Crystal  Space group  Theory  E_f [eV atom⁻¹]
Cu2GeTe2  C2/c  r2SCAN+rVV10  0.04
Zr3Ni6Zn2  Im-3m  r²SCAN  -0.43